crystal, space group, functional, remark, top optical phonon [cm⁻¹]
Ni4Zn3Al, I4/mmm, SevenNet-0 (machine-learned potential), without LO-TO splitting, 297
Cu2Hg2Sc2TeS5, P1, PBEsol, without LO-TO splitting, 357
BaSrBiSbO6, Cm, r2SCAN, without LO-TO splitting, 678
HfRhCo4, F-43m, MACE-MPA-0 (machine-learned potential), without LO-TO splitting, 257
CaSiP2O8, C2/m, PBEsol, without LO-TO splitting, 1208
LiC2O2, C2/m, PBEsol, without LO-TO splitting, 1831
SrClBr, P4/nmm, r2SCAN, without LO-TO splitting, 177
Ba2Zn4AlGaGe2, Amm2, PBEsol, without LO-TO splitting, 284